thortveitite-type Lu2Si2O7, substitutional Sn on the Lu site, 1 in 6 by PBEsol -> total magnetization of the cell 1 Bohr magnetons, largest single-site spin moment (m_max) 0.233 Bohr magnetons
AgBC4N4 in P-43m, substitutional Zn on the Ag site, 25% Zn by LDA -> total magnetization of the cell 0.993 Bohr magnetons, largest single-site spin moment (m_max) 0.104 Bohr magnetons
BaNCOI in Pnma, substitutional As on the C site, 1 in 8 by r²SCAN+rVV10 -> total magnetization of the cell 1 Bohr magnetons, largest single-site spin moment (m_max) 0.353 Bohr magnetons
spinel GeCu2O4 in I41/amd, substitutional P on the Cu site, 1 in 8 by GAM (remark: doubtful: the moment doesn't fit the electron count, so bands are partly filled on this k-mesh) -> total magnetization of the cell 0.597 Bohr magnetons, largest single-site spin moment (m_max) 0.470 Bohr magnetons
BaTeI in C2/m, substitutional Se on the I site, 1 in 10 by r²SCAN+D3(BJ) (remark: doubtful) -> total magnetization of the cell 0.478 Bohr magnetons, largest single-site spin moment (m_max) 0.042 Bohr magnetons
RuAl2 intermetallic in I4/mmm, substitutional Pb on the Ru site, 11.1% Pb by SCAN (remark: doubtful) -> total magnetization of the cell 0.149 Bohr magnetons, largest single-site spin moment (m_max) 0.025 Bohr magnetons
PbFe2P4O14 in P-1, substitutional F on the O site (site 1 of 7), 1 in 28 by r2SCAN (remark: not the ground state) -> total magnetization of the cell 19 Bohr magnetons, largest single-site spin moment (m_max) 4.114 Bohr magnetons
Pu2O3 in P-3m1, neutral H interstitial, 30-atom cell by PBEsol -> total magnetization of the cell 59 Bohr magnetons, largest single-site spin moment (m_max) 4.141 Bohr magnetons
Zn2InPN4 in Pmn21, Hg substituting for In, 1 in 4 by SOGGA (remark: doubtful: the moment doesn't fit the electron count, so bands are partly filled on this k-mesh) -> total magnetization of the cell 0.721 Bohr magnetons, largest single-site spin moment (m_max) 0.089 Bohr magnetons
Mg2AsN3 in Cmc21, substitutional Se on the N site (next to 1 As), 1 in 24 by LDA -> total magnetization of the cell 0.976 Bohr magnetons, largest single-site spin moment (m_max) 0.215 Bohr magnetons
Ba2GeSe4 in P21/m, P substituting for Se (site 2 of 3), 1 in 16 by LDA -> total magnetization of the cell 1 Bohr magnetons, largest single-site spin moment (m_max) 0.286 Bohr magnetons
LiSr2AgO4 (lithium strontium silver oxide) in P4/mmm, neutral antisite Ag on the Li sublattice, 32-atom cell by PBEsol (remark: doubtful) -> total magnetization of the cell 0.222 Bohr magnetons, largest single-site spin moment (m_max) 0.065 Bohr magnetons
Mg3Cd2HgS6 (magnesium cadmium mercury sulfide) in Cm, neutral Cd monovacancy (site 2 of 2), 36-atom cell by LDA (remark: doubtful: the moment doesn't fit the electron count, so bands are partly filled on this k-mesh) -> total magnetization of the cell 1.569 Bohr magnetons, largest single-site spin moment (m_max) 0.196 Bohr magnetons
BaSiF6 in Fm-3m, neutral F vacancy, 32-atom cell by MS0 -> total magnetization of the cell 1 Bohr magnetons, largest single-site spin moment (m_max) 0.192 Bohr magnetons
CaSiN2 in Pna21, Ge substituting for N (site 2 of 2), 1 in 16 by LDA -> total magnetization of the cell 1 Bohr magnetons, largest single-site spin moment (m_max) 0.585 Bohr magnetons
GdNbO4 in C2/c, Cu substituting for Nb, 1 in 4 by r2SCAN -> total magnetization of the cell 28 Bohr magnetons, largest single-site spin moment (m_max) 6.923 Bohr magnetons
GaAl5N4P2 in P3m1, neutral N monovacancy (site 2 of 4), 36-atom cell by r2SCAN (remark: doubtful) -> total magnetization of the cell 0.471 Bohr magnetons, largest single-site spin moment (m_max) 0.022 Bohr magnetons
Rb2K2HgP2 (rubidium potassium mercury phosphide) in R-3m, substitutional In on the Hg site, 1 in 4 by BEEF-vdW (remark: doubtful) -> total magnetization of the cell 0.460 Bohr magnetons, largest single-site spin moment (m_max) 0.042 Bohr magnetons
rutile SnO2, substitutional Ru on the Sn site, 1 in 8 by PBEsol -> total magnetization of the cell 2 Bohr magnetons, largest single-site spin moment (m_max) 1.202 Bohr magnetons
RaHfO3 in Pm-3m, neutral O interstitial, 35-atom cell by rMS-RPBEl -> total magnetization of the cell 2 Bohr magnetons, largest single-site spin moment (m_max) 1.074 Bohr magnetons
FeSO4 in Pmn21, neutral O monovacancy (site 2 of 3), 24-atom cell by PBEsol (remark: not the ground state) -> total magnetization of the cell 16 Bohr magnetons, largest single-site spin moment (m_max) 3.487 Bohr magnetons
Li4CuNBr2 in Immm, Te substituting for Br, 1 in 10 by HISS -> total magnetization of the cell 1 Bohr magnetons
Ga7P3As3Sb in Cm, neutral Ga vacancy (site 6 of 7), 42-atom cell by HSE06 (remark: doubtful) -> total magnetization of the cell 1 Bohr magnetons, largest single-site spin moment (m_max) 0.314 Bohr magnetons
In6As5Sb in C2, substitutional Fe on the In site (next to 4 As), 1 in 24 by r²SCAN0 -> total magnetization of the cell 5 Bohr magnetons, largest single-site spin moment (m_max) 3.797 Bohr magnetons
LiCd2GaS4 in I-42m, Bi substituting for Cd, 1 in 8 by r2SCAN -> total magnetization of the cell 0.925 Bohr magnetons, largest single-site spin moment (m_max) 0.273 Bohr magnetons
trirutile Ta2VO6, substitutional Zr on the Ta site, 1 in 8 by r²SCAN+D3(BJ) (remark: not the ground state) -> total magnetization of the cell 11 Bohr magnetons, largest single-site spin moment (m_max) 2.077 Bohr magnetons
VO3 (vanadium oxide) in C2/m, substitutional Cl on the O site (site 4 of 6), 1 in 24 by B1WC (remark: doubtful: a missing or small moment may come from starting with too little spin, or none) -> total magnetization of the cell 3 Bohr magnetons
Al7P4As3 in P1, neutral P self-interstitial, 28-atom cell by LDA (remark: doubtful) -> total magnetization of the cell 0.267 Bohr magnetons, largest single-site spin moment (m_max) 0.030 Bohr magnetons
AgTaF6 (silver tantalum fluoride) in P42/mcm, substitutional Zr on the Ta site, 1 in 4 by PBEsol (remark: doubtful) -> total magnetization of the cell 0.116 Bohr magnetons, largest single-site spin moment (m_max) 0.193 Bohr magnetons
In6N4PAs in P3m1, neutral As-on-In antisite (site 5 of 6), 36-atom cell by PBEsol (remark: doubtful) -> total magnetization of the cell 0.234 Bohr magnetons, largest single-site spin moment (m_max) 0.040 Bohr magnetons
Mg2CdZnS4 (magnesium cadmium zinc sulfide) in I-42m, substitutional Cu on the Cd site, 1 in 4 by N12 -> total magnetization of the cell 1 Bohr magnetons, largest single-site spin moment (m_max) 0.339 Bohr magnetons
beta-Y2Si2O7, substitutional Pd on the Y site, 1 in 6 by r2SCAN -> total magnetization of the cell 1 Bohr magnetons, largest single-site spin moment (m_max) 0.647 Bohr magnetons